Calculated properties

[r2SCAN+rVV10 shifted to the HSE06 gap] Br3NY2 (C2/m, monoclinic): optical absorption edge at 1 μm⁻¹ (direct transitions only) = 3.30 eV, calculated E_onset − E_g = 0.48 eV, optical absorption edge at 10 μm⁻¹ (direct transitions only) = 4.90 eV, linear absorption coefficient (direct transitions, 589 nm) = 0.00 per μm, theoretical maximum power conversion efficiency of a 0.5 μm thick solar cell from direct absorption = 1.5 %
[r2SCAN meta-GGA] Al2Ge2Tb (P-3m1, trigonal): interband ε_2 at 3 eV = 18, interband ε_2 at 5 eV = 13
[r2SCAN+rVV10 shifted to the HSE06 gap] Ba2HgS3 (Pnma, orthorhombic): refractive index along the a axis at 589 nm = 2.56, real part of the refractive index for E ∥ b at 589 nm = 2.64, refractive index along the c axis at 589 nm = 2.54
[r2SCAN+U] Cr3MgO24S3Se3 (P1, triclinic): average Mg Bader charge = 1.80 e, average Cr Bader charge = 2.07 e, average Se Bader charge = 3.05 e, average S Bader charge = 4.14 e, average O Bader charge = -1.23 e
[r2SCAN meta-GGA] AgAl3Ge2Mg3 (P-62m, hexagonal): interband ε_2 at 0.5 eV = 17, interband ε_2 at 0.75 eV = 18, interband ε_2 at 1 eV = 21, interband ε_2 at 1.25 eV = 34, interband ε_2 at 1.5 eV = 36, interband ε_2 at 2 eV = 38
[r2SCAN meta-GGA] Ir4Sc3Ti (P4/mmm, tetragonal): width of the hyperbolic frequency range = 0.00 eV, average interband ε₂ between 800 and 2500 nm = 34
[r2SCAN meta-GGA] B4Fe6YZr (Pmmm, orthorhombic): average Y Bader charge = 1.63 e, average Zr Bader charge = 1.71 e, average Fe Bader charge = -0.02 e, average B Bader charge = -0.81 e
[r2SCAN meta-GGA] As2PdSc6Se3 (C2/m, monoclinic): V_zz(As) = -0.54 ×10²¹ V/m², asymmetry parameter η of the As EFG tensor = 0.95, size of the As NMR quadrupolar coupling C_Q = 4.04 MHz, As NQR frequency ν_NQR (highest line) = 2.30 MHz
[r2SCAN+rVV10] C14H12N2O4Pb (P-1, triclinic): cell volume per atom = 9.8 Å³/atom
[r2SCAN meta-GGA] GePd2Sr (Pmmn, orthorhombic): 450 nm reflectance = 44 %, 550 nm reflectance = 58 %, 633 nm reflectance = 59 %, 650 nm reflectance = 60 %
[r2SCAN meta-GGA] AgPt15Zn4 (P4/mmm, tetragonal): d_NN(Pt–Pt) = 2.74 angstrom, minimum Pt–Zn interatomic distance = 2.74 angstrom, minimum Pt–Ag interatomic distance = 2.77 angstrom
[r2SCAN meta-GGA] CaLaSn6 (P4/mmm): width of the hyperbolic frequency range = 0.00 eV, average interband ε₂ between 800 and 2500 nm = 66
[r2SCAN meta-GGA] YPt2Al3 (P6/mmm): L* = 78, CIELAB a* (+ red, − green) = 1, colour coordinate b* = 6, CIELAB chroma C* = 6
[r2SCAN+U] LaCrSbO6 (Cc): B/G = 2.58, longitudinal wave velocity = 6.20 km s⁻¹, transverse sound velocity = 3.13 km s⁻¹, average acoustic velocity = 3.51 km s⁻¹, Debye temp. = 441 K, lower limit of lattice thermal conductivity = 1.2 W m-1 K-1
[r2SCAN meta-GGA] MgCuH3 (Ama2): calculated minimum vertical gap between the valence and conduction bands = 2.30 eV
[r2SCAN meta-GGA] Sr2Zn4In3Al (P-4m2): width of the hyperbolic frequency range = 0.00 eV, average interband ε₂ between 800 and 2500 nm = 21
[r2SCAN meta-GGA] ClH3Ra2 (P-3m1, trigonal): cell volume per atom = 22.8 Å³/atom
[r2SCAN+rVV10] C12H18N2O3S (P-1): minimum H–N interatomic distance = 1.02 angstrom, minimum C–H interatomic distance = 1.08 angstrom, minimum C–O interatomic distance = 1.25 angstrom, d_NN(C–C) = 1.39 angstrom, minimum O–S interatomic distance = 1.44 angstrom
[HSE06 hybrid DFT] AlNa5S4 (P21/m, monoclinic): calculated band gap = 3.82 eV
[r2SCAN shifted to the HSE06 gap + SOC] ClIPb2S (P3m1, trigonal): long-wavelength index of refraction = 2.63, ε_∞ = 6.91, refractive index at a wavelength of 589 nm = 3.00, double refraction at long wavelengths = 0.030, birefringence at 589 nm = 0.055, optical absorption edge at 1 μm⁻¹ (direct transitions only) = 2.28 eV
[r2SCAN meta-GGA] Ge2PdRuSr (I-4m2, tetragonal): V_zz(Sr) = -4.53 ×10²¹ V/m², asymmetry parameter η of the Sr EFG tensor = 0.00, size of the Sr NMR quadrupolar coupling C_Q = 33.4 MHz, Sr NQR frequency ν_NQR (highest line) = 5.57 MHz, V_zz(Ru) = -3.12 ×10²¹ V/m², asymmetry parameter η of the Ru EFG tensor = 0.00
[r2SCAN meta-GGA] CTaTi3 (C2/m, monoclinic): interband ε_2 at 3 eV = 14, interband ε_2 at 5 eV = 11
[r2SCAN+rVV10] Bi2BrIO2 (P4mm, tetragonal): electron effective mass = 0.36 mₑ
[r2SCAN meta-GGA] NbP2Rh (Pnma, orthorhombic): niobium 4d occupation number per atom = 4.4, DOS-weighted average of E − E_F over occupied Nb 4d states = -3.09 eV, rhodium 4d occupation number per atom = 8.3, DOS-weighted average of E − E_F over occupied Rh 4d states = -3.23 eV, phosphorus 3p occupation number per atom = 3.4, DOS-weighted average of E − E_F over occupied P 3p states = -4.39 eV
[r2SCAN meta-GGA] Au12Ca2Cu5 (R-3m, rhombohedral): 450 nm reflectance = 48 %, 550 nm reflectance = 58 %, 633 nm reflectance = 72 %, 650 nm reflectance = 74 %
[r2SCAN meta-GGA] Ca2Cs3O6Pu (C2/m, monoclinic): electron DOS effective mass = 6.5 mₑ, effective density of states at the conduction band edge at 300 K = 4.2e+20 cm⁻³, E(next same-spin CB) − E(lowest CB) = 0.53 eV, energy offset to the CBM of the other spin channel = 1.01 eV, m_h = 8.3 mₑ, density-of-states mass m_d* for holes = 5.7 mₑ
[r2SCAN+rVV10] Cd2I7Tl3 (Pbam, orthorhombic): thallium 6s occupation number per atom = 2.0, centre of gravity of the occupied Tl 6s states with respect to the top of the valence band = -4.04 eV, thallium 6p occupation number per atom = 1.0, cadmium 4d occupation number per atom = 10, centre of gravity of the occupied Cd 4d states with respect to the top of the valence band = -8.23 eV, iodine 5p occupation number per atom = 5.4
[r2SCAN meta-GGA] AuPt2Sr5 (I4/mcm, tetragonal): second-order elastic constant C11 = 60.8 GPa, second-order elastic constant C12 = 25.2 GPa, second-order elastic constant C13 = 25.4 GPa, second-order elastic constant C33 = 50.2 GPa, second-order elastic constant C44 = 9.8 GPa, second-order elastic constant C66 = 19.8 GPa
[r2SCAN meta-GGA] InSiY (Cmcm, orthorhombic): incompressibility = 71 GPa
[r2SCAN meta-GGA] CaO3Ti (Imma, orthorhombic): incompressibility = 192 GPa; vs experiment: CaO3Ti (Pnma): bulk modulus = 176 GPa
[r2SCAN meta-GGA] In6IrO12 (R-3, rhombohedral): B/G = 2.68, longitudinal wave velocity = 5.77 km s⁻¹, transverse sound velocity = 2.88 km s⁻¹, average acoustic velocity = 3.23 km s⁻¹, Debye temp. = 417 K, lower limit of lattice thermal conductivity = 1.2 W m-1 K-1
[r2SCAN+U] As4Ba3Ni6O24V2 (P1, triclinic): arsenic 4s occupation number per atom = 0.5, centre of gravity of the occupied As 4s states with respect to the top of the valence band = -8.77 eV, arsenic 4p occupation number per atom = 1.2, centre of gravity of the occupied As 4p states with respect to the top of the valence band = -4.94 eV, oxygen 2p occupation number per atom = 5.0, centre of gravity of the occupied O 2p states with respect to the top of the valence band = -2.63 eV